DFT results

## fcc Al(110)/orthorhombic Ca₃AsN(100) Schottky contact
r²SCAN+rVV10 with HSE06 band edges results
remark: this method failed a lab check: a barrier's change between two metals on one substrate
n-type Schottky barrier: 0.66 eV
p-type Schottky barrier: 0.97 eV

## ZrGe on AlN(0001)
r²SCAN with HSE06 band edges results
remark: this method failed its lab check
n-type Schottky barrier: 2.31 eV
p-type Schottky barrier: 3.30 eV

## tetragonal AlGaAs₂(112) [zincblende (110)]/tetragonal CuAlSe₂(110) stack, coincidence cell 2
r²SCAN+rVV10 with dielectric-dependent hybrid r²SCAN band edges results
remark: not checked against measurements
VBO (film relative to the substrate): 0.43 eV
CBO (film relative to the substrate): -0.27 eV

## tetragonal AlInAs₂(100) [zincblende (110)]/monoclinic TiS₃(001) stack
r²SCAN+rVV10 with HSE06 band edges results
VBO (film relative to the substrate): -0.54 eV
CBO (film relative to the substrate): -0.23 eV

## fcc Ag(111)/rhombohedral IrF₃(0001) Schottky contact
r²SCAN+rVV10 with HSE06 band edges results
remark: this method failed a lab check: a barrier's change between two metals on one substrate
n-type Schottky barrier: 1.98 eV
p-type Schottky barrier: 1.25 eV

## Pnma LaAsTe(100) on P63/mmc K3Sb(0001)
r²SCAN+rVV10 results
work of separation per unit area: 1.16 J/m^2
minimum interfacial distance: 3.13 Å
interface dipole (ID): -0.08 eV

## cubic LaRh₂(100) on a hexagonal LaCu₂(101̄1) substrate
r²SCAN+rVV10 results
work of separation per unit area: 2.94 J/m^2
minimum interfacial distance: 2.48 Å
contact potential difference V_CPD: 0.69 eV

## YCu₅ on top of ZnO(0001)
r²SCAN with HSE06 band edges results
remark: this method failed its lab check
n-type Schottky barrier: -0.46 eV
p-type Schottky barrier: 2.96 eV

## tetragonal AlGaAs₂(100) [zincblende (110)]/tetragonal CuGaSe₂(110) stack
r²SCAN+rVV10 with dielectric-dependent hybrid r²SCAN band edges results
remark: not checked against measurements
VBO (film relative to the substrate): 0.05 eV
CBO (film relative to the substrate): 0.58 eV

## AlₓGa₁₋ₓAs (x = 0.0625)/AlAs₀.₈₁₂₅P₀.₁₂₅Sb₀.₀₆₂₅ heterojunction (substrate: GaAs(110))
HSE06 + spin-orbit coupling results
CBO (second layer relative to the first layer): 0.000 eV
VBO (first layer relative to the second layer): 0.417 eV
theoretical band gap of the first layer: 1.377 eV
theoretical band gap of the second layer: 1.794 eV

## Cu interstitial at the abrupt Si(001)/SiO₂ interface, sheet concentration of 1.69×10¹⁴ atoms/cm²
HSE06 results
remark: a nearly equal site gives another shift; energies inside the oxide are probably several eV too high; an idealized interface; this method failed its lab check
energy of an interstitial in bulk Si relative to the main interface site: -0.13 eV
ΔE (main interface site → interfacial interstitial site): 0.00 eV
ΔE (interstitial in SiO₂ interior minus main interface site): 1.37 eV

## orthorhombic LaCrO₃(110) on an orthorhombic FeSe₂(001) substrate
r²SCAN+rVV10 results
work of separation per unit area: 1.54 J/m^2
minimum interfacial distance: 1.94 Å
interface dipole (ID): -1.07 eV

## WSSe/MoₓW₁₋ₓTe₂ (x = 0.75) heterobilayer
r²SCAN+rVV10 with HSE06 band edges results
CBO (top layer relative to the bottom layer): 0.361 eV

## trigonal GaPO₄(0001)/hexagonal BeO(112̄0) stack
r²SCAN+rVV10 with HSE06 band edges results
VBO (film relative to the substrate): -0.53 eV
CBO (film relative to the substrate): -3.42 eV

## Ti₂In₅ on top of 6H-SiC(0001̄)
r2SCAN results
energy per unit interface area: 1.44 J/m^2

## R-3m Bi3Se4(0001) on R3m MoS2(0001)
r²SCAN+rVV10 with HSE06 band edges results
remark: this method failed a lab check: a barrier's change between two metals on one substrate
n-type Schottky barrier: 0.38 eV
p-type Schottky barrier: 1.03 eV